DFT results

formula & space group & functional & spin-wave stiffness D from energy mapping [meV Å²] \\
\hline
CrWF$_6$ & R$\bar{3}$, no. 148 & r2SCAN+rVV10 fit to orders & 45 \\
NbVF$_6$ & P$\bar{1}$, no. 2 & r2SCAN+U fit to orders & 38 \\